Simulation summary

r2SCAN+U gives tetragonal Al2Ga2Sm [I4/mmm, No. 139] an energy of the trivalent state above the divalent one of -0.19 eV per ion and a shrinkage in volume from the divalent to the trivalent state of 5.3 %. a fit to the RPA's screening (on r2SCAN's bands) predicts that orthorhombic Ga2CaSe4 [Cccm, No. 66] has an inverse range of the screening of 1.21 Å⁻¹.